Li2PdPt (space group R-3m) was studied in phonons alone in r2SCAN, at 300 K, where its mean free path of conduction electrons at 300 K with the r2SCAN meta-GGA equals 29.3 nm.

Within phonons alone in r2SCAN, at 300 K, ZrZnGe (space group I4/mmm) is found to have a mean free path of conduction electrons at 300 K with the r2SCAN meta-GGA of 6.8 nm.

LaRhGa3 (space group Cmcm) was studied in phonons alone in r2SCAN, at 300 K, where its mean free path of conduction electrons at 300 K with the r2SCAN meta-GGA equals 8.6 nm.

Within phonons alone in r2SCAN, at 300 K, Li2AuIn2 (space group I41/amd) is found to have a mean free path of conduction electrons at 300 K with the r2SCAN meta-GGA of 8.2 nm.

Within phonons alone in r2SCAN, at 300 K, Ti2B2C (space group R-3m) is found to have a mean free path of conduction electrons at 300 K with the r2SCAN meta-GGA of 39.9 nm.

Within phonons alone in r2SCAN, at 300 K, LiCu2Sn (space group P63/mmc) is found to have a mean free path of conduction electrons at 300 K with the r2SCAN meta-GGA of 19.1 nm.

LiMgPtSn (space group F-43m) was studied in phonons alone in r2SCAN, at 300 K, where its mean free path of conduction electrons at 300 K with the r2SCAN meta-GGA equals 13.9 nm.

CaMgZn2Si2 (space group P-6m2) was studied in phonons alone in r2SCAN, at 300 K, where its mean free path of conduction electrons at 300 K with the r2SCAN meta-GGA equals 6.6 nm.

Within phonons alone in r2SCAN, at 300 K, CuZn3 (space group P63/mmc) is found to have a mean free path of conduction electrons at 300 K with the r2SCAN meta-GGA of 23.2 nm.

Within phonons alone in r2SCAN, at 300 K, ThBi2 (space group P4/nmm) is found to have a mean free path of conduction electrons at 300 K with the r2SCAN meta-GGA of 12.5 nm.

MgRuAs (space group P4/nmm) was studied in phonons alone in r2SCAN, at 300 K, where its mean free path of conduction electrons at 300 K with the r2SCAN meta-GGA equals 2.3 nm.

NbSiAs (space group P4/nmm) was studied in phonons alone in r2SCAN, at 300 K, where its mean free path of conduction electrons at 300 K with the r2SCAN meta-GGA equals 13.3 nm.

Lu2Ru (space group I4/mmm) was studied in phonons alone in r2SCAN, at 300 K, where its mean free path of conduction electrons at 300 K with the r2SCAN meta-GGA equals 17.8 nm.

Within phonons alone in r2SCAN, at 300 K, LaNiAsH (space group P3m1) is found to have a mean free path of conduction electrons at 300 K with the r2SCAN meta-GGA of 7.7 nm.

Within phonons alone in r2SCAN, at 300 K, CeNiBe (space group P-62m) is found to have a mean free path of conduction electrons at 300 K with the r2SCAN meta-GGA of 2.2 nm.

TiCu2Zn (space group Fm-3m) was studied in phonons alone in r2SCAN, at 300 K, where its mean free path of conduction electrons at 300 K with the r2SCAN meta-GGA equals 8.5 nm.

Within phonons alone in r2SCAN, at 300 K, CaMg2PdAg2 (space group P-3m1) is found to have a mean free path of conduction electrons at 300 K with the r2SCAN meta-GGA of 7.9 nm.

Li3Pt2 (space group R-3m) was studied in phonons alone in r2SCAN, at 300 K, where its mean free path of conduction electrons at 300 K with the r2SCAN meta-GGA equals 22.9 nm.

Within phonons alone in r2SCAN, at 300 K, KRhAs (space group P4/nmm) is found to have a mean free path of conduction electrons at 300 K with the r2SCAN meta-GGA of 7.5 nm.

Within phonons alone in r2SCAN, at 300 K, Hf2CS MAX phase (space group P63/mmc) is found to have a mean free path of conduction electrons at 300 K with the r2SCAN meta-GGA of 22.0 nm.

D022 TaPd3 (space group I4/mmm) was studied in phonons alone in r2SCAN, at 300 K, where its mean free path of conduction electrons at 300 K with the r2SCAN meta-GGA equals 16.1 nm.

Y3GaN (space group Pm-3m) was studied in phonons alone in r2SCAN, at 300 K, where its mean free path of conduction electrons at 300 K with the r2SCAN meta-GGA equals 8.6 nm.

ZrSb (space group P63/mmc) was studied in phonons alone in r2SCAN, at 300 K, where its mean free path of conduction electrons at 300 K with the r2SCAN meta-GGA equals 4.7 nm.

Within phonons alone in r2SCAN, at 300 K, Ni2PdBe3 (space group P4/mmm) is found to have a mean free path of conduction electrons at 300 K with the r2SCAN meta-GGA of 19.2 nm.

Within phonons alone in r2SCAN, at 300 K, ScPd3Au (space group Cmmm) is found to have a mean free path of conduction electrons at 300 K with the r2SCAN meta-GGA of 24.2 nm.

Within phonons alone in r2SCAN, at 300 K, YHg3 (space group P63/mmc) is found to have a mean free path of conduction electrons at 300 K with the r2SCAN meta-GGA of 5.5 nm.

Ba2Cd (space group I4/mmm) was studied in phonons alone in r2SCAN, at 300 K, where its mean free path of conduction electrons at 300 K with the r2SCAN meta-GGA equals 5.6 nm.

L12 Mg3In (space group Pm-3m) was studied in phonons alone in r2SCAN, at 300 K, where its mean free path of conduction electrons at 300 K with the r2SCAN meta-GGA equals 16.6 nm.

LiNiGa2 (space group Fm-3m) was studied in phonons alone in r2SCAN, at 300 K, where its mean free path of conduction electrons at 300 K with the r2SCAN meta-GGA equals 14.3 nm.

CoNiSi4 (space group P4/mmm) was studied in phonons alone in r2SCAN, at 300 K, where its mean free path of conduction electrons at 300 K with the r2SCAN meta-GGA equals 23.7 nm.

SrIrSi (space group P4/nmm) was studied in phonons alone in r2SCAN, at 300 K, where its mean free path of conduction electrons at 300 K with the r2SCAN meta-GGA equals 9.5 nm.

Tl2Sb (space group P-62m) was studied in phonons alone in r2SCAN, at 300 K, where its mean free path of conduction electrons at 300 K with the r2SCAN meta-GGA equals 2.7 nm.